Ta2Mn2Ir3Rh (space group No. 69) by DFT-LDA -> theoretical Eg 0.00 eV
CsAgBr2 (space group No. 166), with the lattice vectors of RbAgBr2 by HSE12s -> theoretical Eg 3.82 eV
CuCl3 (space group No. 12), [001] axis strained uniaxially by -2.4% by r2SCAN+D3(BJ) -> theoretical Eg 0.82 eV
Ba3Pd3Zn3CdSi2 (space group Cm) by N12 -> theoretical Eg 0.00 eV
In2Ga2AlSb5 (space group No. 160) by hybrid DFT (HSE06) -> theoretical Eg 0.30 eV
CsLiSnCl6 (space group P312) by OFR2 -> theoretical Eg 3.25 eV
HfRh3B (space group No. 221) by hybrid DFT (HSE06) -> theoretical Eg 0.00 eV
TaNbRu3Co3 (space group P4mm) by DFT-LDA -> theoretical Eg 0.00 eV
Pd3Pt (space group No. 139) by DFT-LDA -> theoretical Eg 0.00 eV
MgZn3SSe3 (space group Pmm2) by SCAN0 -> theoretical Eg 3.76 eV
Cd5MgS4Se2 (space group Pmm2) by DFT (r2SCAN) -> theoretical Eg 1.62 eV
Zr6PtAl2 (space group P-62m) by vdW-DF-cx -> theoretical Eg 0.00 eV